| crystal | space group | case | theory | remark | result | experimental value |
|---|---|---|---|---|---|---|
| BeSc2P2Se | P-6m2 | - | PET-OMat-S (machine-learned potential) | doubtful: the cell is unstable against strain in DFT | elastic stiffness coefficient c11 84.72 GPa; elastic stiffness coefficient c12 40.60 GPa; elastic stiffness coefficient c13 46.66 GPa; elastic stiffness coefficient c33 160.2 GPa; elastic stiffness coefficient c44 -9.28 GPa | - |
| Cu4CoPtNi2 | P4mm | - | EAM (force field) | doubtful: it relaxed to a cell whose proportions differ from the given one's by over 8% | elastic stiffness coefficient c11 102.3 GPa; elastic stiffness coefficient c12 152.3 GPa; elastic stiffness coefficient c13 115.7 GPa; elastic stiffness coefficient c33 163.0 GPa; elastic stiffness coefficient c44 78.48 GPa | - |
| Fe | Fm-3m | - | DFT (r2SCAN) | doubtful | elastic stiffness coefficient c11 90.69 GPa; elastic stiffness coefficient c12 188.1 GPa; elastic stiffness coefficient c44 69.29 GPa; largest local magnetic moment (spin contribution) 2.949 μ_B | Fe (γ, Fm-3m): ordered moment = 0.7 μB (for Fe, neutron diffraction) |
| Cd4CBr4 | I4/mmm | - | SevenNet-l3i5 (machine-learned potential) | - | elastic stiffness coefficient c11 49.02 GPa; elastic stiffness coefficient c12 71.34 GPa; elastic stiffness coefficient c13 37.98 GPa; elastic stiffness coefficient c33 81.45 GPa; elastic stiffness coefficient c44 -3.27 GPa | - |
| TiNi2Cu | Fm-3m | - | EAM (force field) | - | elastic stiffness coefficient c11 113.2 GPa; elastic stiffness coefficient c12 118.9 GPa; elastic stiffness coefficient c44 85.62 GPa | - |
| TiSnS | P3m1 | - | MACE-MPA-0 (machine-learned potential) | - | elastic stiffness coefficient c11 98.04 GPa; elastic stiffness coefficient c12 33.93 GPa; elastic stiffness coefficient c13 -4.29 GPa; elastic stiffness coefficient c33 52.52 GPa; elastic stiffness coefficient c44 -4.55 GPa | - |
| Pd2NCl | P42 | - | PET-MAD-S 1.6 (machine-learned potential) | - | elastic stiffness coefficient c11 13.25 GPa; elastic stiffness coefficient c12 49.50 GPa; elastic stiffness coefficient c13 33.17 GPa; elastic stiffness coefficient c33 48.08 GPa; elastic stiffness coefficient c44 1.50 GPa | - |
| Ti3NiSi8 | Pm-3m | - | MACE-MPA-0 (machine-learned potential) | - | elastic stiffness coefficient c11 83.80 GPa; elastic stiffness coefficient c12 86.29 GPa; elastic stiffness coefficient c44 22.67 GPa | - |
| MoCrSe6 | Fm-3m | - | PET-OMat-S (machine-learned potential) | - | elastic stiffness coefficient c11 104.0 GPa; elastic stiffness coefficient c12 24.76 GPa; elastic stiffness coefficient c44 -5.13 GPa | - |
| Cd2ZrSiO6 | Fm-3m | - | MACE-MPA-0 (machine-learned potential) | - | elastic stiffness coefficient c11 291.8 GPa; elastic stiffness coefficient c12 126.3 GPa; elastic stiffness coefficient c44 -15.91 GPa | - |
| CdPbSSe | R3m | - | PET-OMat-S (machine-learned potential) | - | elastic stiffness coefficient c11 44.40 GPa; elastic stiffness coefficient c12 32.84 GPa; elastic stiffness coefficient c13 31.95 GPa; elastic stiffness coefficient c33 54.71 GPa; elastic stiffness coefficient c44 -3.10 GPa | - |
| PbHgSeTe | P3m1 | - | MACE-MPA-0 (machine-learned potential) | - | elastic stiffness coefficient c11 34.14 GPa; elastic stiffness coefficient c12 16.86 GPa; elastic stiffness coefficient c13 22.22 GPa; elastic stiffness coefficient c33 43.45 GPa; elastic stiffness coefficient c44 -0.11 GPa | - |
| W3Ta4 | R3m | - | PET-OMat-S (machine-learned potential) | - | elastic stiffness coefficient c11 239.6 GPa; elastic stiffness coefficient c12 213.9 GPa; elastic stiffness coefficient c13 162.3 GPa; elastic stiffness coefficient c33 313.9 GPa; elastic stiffness coefficient c44 -24.70 GPa | - |
| WGeO4 | I-4m2 | - | PET-OMAD-S (machine-learned potential) | - | elastic stiffness coefficient c11 359.3 GPa; elastic stiffness coefficient c12 81.93 GPa; elastic stiffness coefficient c13 76.38 GPa; elastic stiffness coefficient c33 100.1 GPa; elastic stiffness coefficient c44 -256.0 GPa | - |
| HfC (hafnium carbide) | P63mc | - | DFT-PBEsol | doubtful: the cell is unstable against strain in DFT | elastic stiffness coefficient c11 106.0 GPa; elastic stiffness coefficient c12 177.0 GPa; elastic stiffness coefficient c13 38.93 GPa; elastic stiffness coefficient c33 290.8 GPa; elastic stiffness coefficient c44 90.12 GPa | - |
| W (tungsten) | Fm-3m | - | DFT-PBEsol | doubtful: the cell is unstable against strain in DFT | elastic stiffness coefficient c11 82.09 GPa; elastic stiffness coefficient c12 412.0 GPa; elastic stiffness coefficient c44 -128.6 GPa | - |
| NaInTe2 | I4/mcm | - | DFT (LDA) | - | elastic stiffness coefficient c11 29.06 GPa; elastic stiffness coefficient c12 31.76 GPa; elastic stiffness coefficient c13 12.28 GPa; elastic stiffness coefficient c33 72.97 GPa; elastic stiffness coefficient c44 9.63 GPa | - |
| Ni3Ag2Cu3Pd4 | P3m1 | - | MACE-MPA-0 (machine-learned potential) | - | elastic stiffness coefficient c11 224.2 GPa; elastic stiffness coefficient c12 111.3 GPa; elastic stiffness coefficient c13 82.61 GPa; elastic stiffness coefficient c33 195.2 GPa; elastic stiffness coefficient c44 15.45 GPa | - |
| NbWAl6 | P4/mmm | - | PET-OMAD-S (machine-learned potential) | - | elastic stiffness coefficient c11 173.0 GPa; elastic stiffness coefficient c12 178.2 GPa; elastic stiffness coefficient c13 60.47 GPa; elastic stiffness coefficient c33 280.4 GPa; elastic stiffness coefficient c44 89.98 GPa | - |
| RbGaCuP2 | P-4m2 | - | PET-MAD-S 1.6 (machine-learned potential) | - | elastic stiffness coefficient c11 66.64 GPa; elastic stiffness coefficient c12 14.77 GPa; elastic stiffness coefficient c13 26.70 GPa; elastic stiffness coefficient c33 82.16 GPa; elastic stiffness coefficient c44 -31.32 GPa | - |
| In2O | Pn-3m | - | PET-OMAD-S (machine-learned potential) | - | elastic stiffness coefficient c11 75.57 GPa; elastic stiffness coefficient c12 48.73 GPa; elastic stiffness coefficient c44 -27.31 GPa | - |
| SnO2 (tin dioxide) | P42/nmc | - | PET-OMAD-S+D3(BJ) (machine-learned potential) | doubtful: the cell is unstable against strain in DFT | elastic stiffness coefficient c11 271.8 GPa; elastic stiffness coefficient c12 253.0 GPa; elastic stiffness coefficient c13 78.59 GPa; elastic stiffness coefficient c33 211.6 GPa; elastic stiffness coefficient c44 -14.98 GPa | - |
| TaCu | P4/nmm | - | PET-MAD-S 1.6 (machine-learned potential) | - | elastic stiffness coefficient c11 171.6 GPa; elastic stiffness coefficient c12 193.2 GPa; elastic stiffness coefficient c13 118.2 GPa; elastic stiffness coefficient c33 285.2 GPa; elastic stiffness coefficient c44 56.48 GPa | - |
| GaSn2 | Fm-3m | on the lattice of AgSn2 | DFT-PBEsol | - | elastic stiffness coefficient c11 71.60 GPa; elastic stiffness coefficient c12 58.62 GPa; elastic stiffness coefficient c44 -8.15 GPa | - |